1. Be₂Sn₂BiSb₃ (C2, monoclinic): GGA-PBEsol density of states within about 0.2 eV of the Fermi level 0.037 states/eV per atom
2. Mg₂ScPd₃ (P4/mmm, tetragonal), ε_[110] = -1.5%, uniaxial: TM density of states within about 0.2 eV of the Fermi level 0.471 states/eV per atom